* MgLa14Bi intermetallic (P4/mmm), neutral La vacancy (site 2 of 5), 32 atoms/cell: mBEEF density of states within about 0.4 eV of the Fermi energy 1.428 states/eV per atom
* MgZrIrCo (F-43m): PBEsol density of states within about 0.4 eV of the Fermi energy 0.437 states/eV per atom
* Sc6RuP2 (P31m), neutral H interstitial, 27-atom cell, from the pure elements: PET-MAD-S 1.6 (machine-learned potential) ΔEf -0.51 eV
* Sn4Se3S5, atomically thin sheet: PBEsol (remark: doubtful: the cell and its end members may not have kept one structure) mixing enthalpy ΔH_mix with respect to SnS2 and SnSe2 in the same 2D structure 5.377 meV per atom
* Zr3NbN3 (Cmcm), (110) surface, 12.6 Å film: r2SCAN E_surf 2.99 J/m2
* Mn (manganese) (I-43m), Cu at a substitutional site (site 1 of 4), 1/29 substitution: PBEsol spin polarisation of the electronic states near the Fermi level 5.29 %
* rock-salt InP (Fm-3m), N substituting for P, 1 in 16: HSE06 density of states within about 0.4 eV of the Fermi energy 0.238 states/eV per atom
* Po2Bi2S (R-3m), atomically thin sheet, 1L: SG4 (remark: doubtful: it includes the strain energy of another functional's geometry) E_form -0.17 eV atom⁻¹
* gadolinium copper silicide GdCu2Si2 (I4/mmm): TM total magnetic moment per atom 1.40 μB per atom
* cobalt hafnium zirconium silicide Co6Hf2ZrSi6 (C2/m): r2SCAN+SOC density of states within about 0.4 eV of the Fermi energy 0.483 states/eV per atom
* W2VReS8 (Pmm2), Br substituting for S (site 4 of 4), 1 in 16: r2SCAN+D3(BJ) energy of substitution 1.32 eV
* strontium palladium arsenide Sr2Pd4As3 (I-4m2), (100)-oriented surface, film thickness 4.3 Å: r2SCAN+D3(BJ)-ATM work function φ 3.82 eV
* Pd2CuSn4 intermetallic (C2/m): r2SCAN density of states within about 0.4 eV of the Fermi energy 0.357 states/eV per atom
* Ba7PbSi4O16 (Pm): r2SCAN (remark: doubtful) CBM effective mass 6.21 mₑ
* Sc4FeGa3 intermetallic (P4/mmm), (110)-oriented surface, film thickness 9.1 Å: r2SCAN+rVV10 density of states within about 0.2 eV of the Fermi energy 0.609 states/eV per atom, spin polarisation of the electronic states near the Fermi level 3.60 %, largest local spin magnetic moment μ_spin 2.870 μB
* Ag2Nb3Se6Te(010) slab (Amm2), film thickness 5.1 Å: PBEsol density of states within about 0.2 eV of the Fermi energy 0.444 states/eV per atom
* hexagonal tungsten disilicide (P6222), substitutional Mg impurity at the W site, 1/9 substitution: r2SCAN+SOC calculated highest occupied to lowest unoccupied eigenvalue gap 0.000 eV
* BaIr2In5 intermetallic (Immm): BEEF-vdW (remark: doubtful: it includes the strain energy of another functional's geometry) E_form -0.27 eV atom⁻¹
* Au5In2 intermetallic (C2/c), (001)-oriented surface, film thickness 11.3 Å: HISS density of states within about 0.2 eV of the Fermi energy 0.254 states/eV per atom
* PbGeI4 (C2/m), atomically thin sheet, 4L: HSE06 calculated electronic band gap 2.79 eV
* magnesium mercury selenide MgHg2Se3 (Imm2): HSE06 calculated Eg^dir 0.926 eV
* Cd2Zn5S6Te (R3m), neutral S vacancy (site 2 of 6), 42-atom cell: HSE06 calculated largest energy gap near the Fermi level 0.849 eV, calculated highest occupied to lowest unoccupied eigenvalue gap 0.849 eV
* Au2CuSn4 (C2/m), neutral Sn interstitial, 28-atom cell, from the pure elements: SG4 (remark: doubtful: it includes the strain energy of another functional's geometry) ΔEf 1.09 eV
* Ta4FeCo intermetallic (I422): PBEsol B0 238 GPa
* hafnium niobium tungsten carbide HfNbWC3 (P3m1): HSE06 density of states within about 0.2 eV of the Fermi energy 0.276 states/eV per atom
* Ga3BNP3 (Amm2), neutral Ga vacancy (next to 1 N), 32 atoms/cell: HSE06 calculated largest energy gap near the Fermi level 0.424 eV, calculated highest occupied to lowest unoccupied eigenvalue gap 0.000 eV
* BaPt3 intermetallic (R-3m), (11-20)-oriented surface, film thickness 6.8 Å: HSEsol+SOC density of states within about 0.2 eV of the Fermi energy 0.565 states/eV per atom
* GeBiSbTe4 (Pm), atomically thin sheet, 2L: HSE06 calculated electronic band gap 0.00 eV [experimental value: bulk GeBiSbTe4 (trigonal, R-3m): band gap = 0.2 eV]
* tantalum cadmium bromide Ta2CdBr6 (C2/m): LDA density of states within about 0.4 eV of the Fermi energy 0.397 states/eV per atom
* Ga2Al2P3As (C2), neutral Al vacancy, 32 atoms/cell: PBEsol average outward displacement of the defect's nearest neighbors -0.158 Å, largest displacement of a host atom 0.315 Å
* PbS2 (lead(IV) sulfide) (Pa-3): HSE12 calculated Eg^dir 2.138 eV
* TaNb2Rh3 intermetallic (P4/mmm), neutral Ta-on-Nb antisite defect, 24 atoms/cell: r2SCAN average outward displacement of the defect's nearest neighbors -0.005 Å, largest displacement of a host atom 0.008 Å